DFT results

formula & symmetry & functional & volume [Å3/atom] \\
\hline
orthorhombic Cs$_{3}$LiGe$_{4}$ & No. 62 & r2SCAN & 36 \\